1. TiI₂ on N/Ti-terminated TiN(100): rev-vdW-DF2 shortest bond from adsorbate Ti to surface N 1.89 Å, shortest bond from adsorbate Ti to surface Ti 2.97 Å, shortest bond from adsorbate I to surface Ti 3.03 Å, Ti-I bond length within the adsorbate 2.65 Å